Calculated properties

Compound & Functional & Remark & Reaction energy (each species adsorbed separately) [eV] \\
\hline
SiF4* → SiF3* + F* on Ru(0001) & optB88-vdW//rev-vdW-DF2 & not checked against measurements & 0.09 \\
*Mo(CH3)F5 + *H → *MoF5 + *CH4 on Mo(111) & rev-vdW-DF2 & this method puts whole depositions too far uphill & -0.63 \\